Simulation summary

1. thermal ALD of Ru on Ru(10-11) from Ru(acac)3, then O2, doses: 10 Pa for 2 s then 100 Pa for 10 s, with 5 s purges, acac: acetylacetonate: a mean-field microkinetic model on RPBE//rev-vdW-DF2 (worse than guessing on published processes) (remark: this model missed its lab check; the precursor already loosens a ligand as it lands; the model has no sink for the precursor's carbon, so any that stays limits growth; saturation is unsure, as dense layers rebuild the surface; etching; that may be false, as this functional puts deposition too far uphill; etching may be this functional's error) net number of Ru atoms deposited per unit area per cycle at 400 °C -0.46 atoms/nm²